[r2SCAN meta-GGA] amorphous InGaZnO4, O atom (neighbours Ga at 1.87 Å (which has 4 O), Zn at 1.94 Å (5 O), Zn at 2.07 Å (4 O)), defect-free, quenched sample 5 (remark: not checked against measurements; a learned potential made the glass): initial-state O 1s binding energy relative to the average for oxygen in the defect-free film = -0.57 eV